First-principles data

## Ta5N6 [P63/mcm, hexagonal], interstitial sodium
PBEsol on r2SCAN geometries results
remark: not checked against measurements
solution energy of Na relative to bulk Na: 0.51 eV